First-principles data

Mo5W3 (Cmmm) by rSCAN -> density of states within about 0.2 eV of the Fermi level 0.455 states/eV per atom
ZnMgGe₂As₄ (No. 82) by r²SCAN -> density 4.700 g/cm³, mean distance to the nearest neighbour 2.461 Å, lattice constant a 5.800 Å, lattice constant c 11.23 Å, mean distance from the Ge site to its 4 nearest neighbours 2.443 Å